First-principles data

* H-transfer step from adsorbed BHCl2 to the W(110) surface, BHCl2* → BCl2* + H*: rev-vdW-DF2 (remark: not checked against measurements) reaction energy (each species adsorbed separately) 0.09 eV
* H-precovered GaN(0001), reaction InCH3(g) + H* → InH(CH3)* (insertion in a surface bond) at a surface Ga atom, H on three top atoms in four, 1.05 nm² cell: ωB97M-V//r²SCAN+rVV10 (remark: not checked against measurements; other bonds change too) reaction energy (from the separated reactants to the product) -2.09 eV
* reaction Ru(cymene)(chd)* → Ru(cyclo[CH2CHCHCHCHCH])(cymene)* + H* on Ru(10-15), chd: 1,3-cyclohexadiene, cymene: p-cymene: optB88-vdW//rev-vdW-DF2 (remark: this method puts whole depositions too far uphill) reaction energy (each species adsorbed separately) -0.54 eV
* glassy ZrO2, reaction Zr-O + HCl → Zr-Cl + H-O of one molecule with one Zr-O bond, at one 2 Å bond picked for a low transition state, with the attacked Zr bonded to 6 O, and the leaving O to 2 Zr at an angle of 146° to the bond: r²SCAN+rVV10 (remark: this method missed its lab check on reaction energies; a learned potential made the glass; other bonds change too; the search is unsure in glasses with a metal; the molecule falls apart with next to no barrier; the attacked bond doesn't fully break) reaction energy (from the free gas and the empty glass, negative if favourable) -0.49 eV
* Rh(111) + 1.0 Br nm⁻² (terrace), etch step *Rh + *Br → RhBr(g) (the Rh is an adatom, and takes Br from the terrace), 0.99 nm² cell: r²SCAN+rVV10 (remark: not checked against measurements; r2SCAN+rVV10's magnetism here may be an artefact) reaction energy (to the adsorbed products, before desorption) 0.00 eV
* H-transfer step from adsorbed BH2F to the Mo(110) surface, BH2F* → BHF* + H*: RPBE//rev-vdW-DF2 (remark: not checked against measurements) reaction energy (each species adsorbed separately) -0.38 eV
* O2 dissociation (O2* → 2 O*) on Ir(111) with 2.9 preadsorbed CH2CHCH2 per nm², 1.03 nm² cell: RPBE//rev-vdW-DF2 (remark: not checked against measurements) reaction energy (each species adsorbed separately) -2.14 eV
* elementary reaction Ti(CH3CH(CH2)CH3)Cl3* → TiCl3* + CH3CH(CH2)CH3* on the Al termination of Al3Ti(110): optB88-vdW//rev-vdW-DF2 (remark: this method puts whole depositions too far uphill) reaction energy (each species adsorbed separately) 0.26 eV
* reaction Mo((CH3)3CN)(N(CH3)2)* → Mo((CH3)3CN)* + N(CH3)2* on Si-terminated tetragonal MoSi2(112): rev-vdW-DF2 (remark: this method puts whole depositions too far uphill) reaction energy (each species adsorbed separately) 0.14 eV
* conversion of the ring species cyclo[CH2CH2CHCHCH2CHCHCH]* to cyclo[CH2CHCHCH2CHCHCHCH]* with release of H* onto Cu(111): optB88-vdW//rev-vdW-DF2 (remark: not checked against measurements) reaction energy (each species adsorbed separately) 0.45 eV
* Si(111), with one H on each top Si atom, etch step (*Si)2SiF2 + F2(g) → (*Si)SiF3 + *SiF (F2 breaking the Si-Si back bond; once the site has reacted with 1 HF), 1.15 nm² cell: RPBE//r²SCAN+rVV10 (remark: not checked against measurements) reaction energy (from the separated reactants to the product, at the best site found) -6.52 eV
* Y2O3(111) (bixbyite, fluorinated, 3.1 bridging F/nm²), etch step HF(g) → F (on 3 Y) + H (on 1 O) (HF splitting its H-F bond, starting over Y and O), 1.94 nm² cell: HSE06-D3(BJ)//r²SCAN+rVV10 (remark: not checked against measurements) reaction energy (from the separated reactants to the product) -2.31 eV
* TiN(111), with a full layer of NH in the places of the next N, reaction N-H* + MoO2Cl2 → N-MoO2Cl* + HCl, 0.93 nm² cell: rev-vdW-DF2//r²SCAN+rVV10 (remark: not checked against measurements) reaction energy (from the separated reactants to the adsorbed products) -1.07 eV, reaction energy (from the separated reactants to the separated products) -0.87 eV, desorption energy of the gaseous product 0.21 eV
* reaction H2* → 2 H* on Al-terminated θ-CuAl2(001): rev-vdW-DF2 (remark: not checked against measurements) reaction energy (each species adsorbed separately) -0.13 eV
* amorphous SiCN:H dielectric whose H atomic fraction is 39% (represented by Si36N22C28H54), reaction Si-N + H2O → Si-OH + H-N of one molecule with one Si-N bond, mean over 3 typical bonds: r²SCAN+rVV10 (remark: this method missed its lab check on reaction energies; the glass is a bond-switching model; at some sites the attacked bond doesn't fully break) reaction energy (from the free gas and the empty glass, negative if favourable) 0.56 eV
* beta-Si3N4 (0001) with 6.0 OH and 6.0 NH groups per nm², reaction O-H* + Hf(MeCp)2Me(OMe) → O-Hf(MeCp)2Me* + MeOH (Hf(MeCp)2Me(OMe) = methoxo(methyl)bis(methylcyclopentadienyl)hafnium), 1.50 nm² cell: ωB97M-V//r²SCAN+rVV10 (remark: not checked against measurements; the slab has a lower form) reaction energy (from the separated reactants to the adsorbed products) -0.81 eV, reaction energy (from the separated reactants to the separated products) -0.63 eV, reaction energy (from the separated reactants to the separated products, with the surface annealed) -0.76 eV, desorption energy of the gaseous product 0.18 eV
* the reaction TaCl5* + AlH3* → AlH3Cl* + TaCl4* on Al-terminated Al3Ta(110): r²SCAN+rVV10//rev-vdW-DF2 (remark: this method puts whole depositions too far uphill; the program warned about an electronic state) reaction energy (each species adsorbed separately) -0.85 eV
* reaction Al(CH3CH(CH2)CH3)3* → Al(CH3CH(CH2)CH3)2* + CH3CH(CH2)CH3* on Al-terminated RuAl(100): optB88-vdW//rev-vdW-DF2 (remark: this method puts whole depositions too far uphill) reaction energy (each species adsorbed separately) -0.06 eV
* CHCCH dissociation into CHC and CH on the Si-terminated (011) surface of IrSi (lattice axes b < a < c): r²SCAN+rVV10//rev-vdW-DF2 (remark: not checked against measurements) reaction energy (each species adsorbed separately) 0.77 eV
* amorphous SiO2 with 4.1 OH per nm², reaction OH* + pyrrole → NC4H4* + H2O, 1.45 nm² cell: ωB97M-V//r²SCAN+rVV10 (remark: not checked against measurements; one patch of a glass that a learned potential made; the slab has a lower form) reaction energy (from the separated reactants to the adsorbed products) 0.34 eV, reaction energy (from the separated reactants to the separated products) 0.52 eV, desorption energy of the gaseous product 0.18 eV
* the reaction Ni(cyclo[C(CHCH3)CHCHCHCH])* → Ni* + cyclo[C(CHCH3)CHCHCHCH]* on Ni-terminated δ-Ni2Si(100) (axes b < a < c): RPBE//rev-vdW-DF2 (remark: this method puts whole depositions too far uphill) reaction energy (each species adsorbed separately) 0.48 eV
* elementary step CH3CH(CH3)NH* + * → CH3CH(CH3)N* + H* on CoSi2(111) with Si termination: rev-vdW-DF2 (remark: not checked against measurements) reaction energy (each species adsorbed separately) 0.75 eV
* decomposition of adsorbed SiBrCl2 to adsorbed SiCl2 and adsorbed Br on silicon-terminated TiSi(210) (indexed with b < c < a): rev-vdW-DF2 (remark: not checked against measurements) reaction energy (each species adsorbed separately) -0.12 eV
* the reaction Ti(CH3)2Cp2* → Ti(CH3)2(Cp)* + (Cp)* on Si-terminated C54-TiSi2(111): rev-vdW-DF2 (remark: this method puts whole depositions too far uphill; the surface itself rearranges) reaction energy (each species adsorbed separately) -0.08 eV
* amorphous Al2O3 with 7.2 OH/nm², reaction [C6H6N]* + GaMe3 → Me* + [C6H6N]GaMe2 (GaMe3 = trimethylgallium) at a full inhibitor layer of aniline (bound by aniline + OH* → C6H6N* + H2O; 4.5 per nm²), less one molecule per cell,, 1.11 nm² cell: HSE06-D3(BJ)//r²SCAN+rVV10 (remark: not checked against measurements; one patch of a glass that a learned potential made; the slab has a lower form) reaction energy (from the separated reactants to the adsorbed products) 0.40 eV, reaction energy (from the separated reactants to the separated products) 0.79 eV
* Si32P4O74 supercell representing PSG with Si/P = 8, reaction P-O + H2 → P-H + H-O of one molecule with one P-O bond, at one 1.55 Å bond picked for a low transition state, with the attacked P bonded to 4 O, and the leaving O to 1 P and 1 Si at an angle of 147° to the bond: rev-vdW-DF2 on r²SCAN+rVV10 geometries (remark: the same calculation in r2SCAN+rVV10 missed its lab check on reaction energies; the glass is a bond-switching model) reaction energy (from the free gas and the empty glass, negative if favourable) 0.64 eV
* reaction Al(CH3CH(CH2)CH3)2* + ScCp2Cl* → Al(CH3CH(CH2)CH3)2Cl* + ScCp2* on Al/Sc-terminated Al3Sc(111): r²SCAN+rVV10//rev-vdW-DF2 (remark: this method puts whole depositions too far uphill) reaction energy (each species adsorbed separately) 0.09 eV